Computed values

Crystal  System  Theory  Mean La-C bond length [Å]  Shortest intermolecular C···H distance [Å]  Smallest intermolecular H–H separation [Å]  Smallest intermolecular C–C separation [Å]
solid La(C5HMe4)3 (C5HMe4 has SMILES Cc1c(C)c(C)[cH-]c1C)  molecular crystal, space group R-3, Z = 2 in the primitive cell, hypothetical structure based on the Ce analogue  rev-vdW-DF2  2.844  2.66  2.27  3.58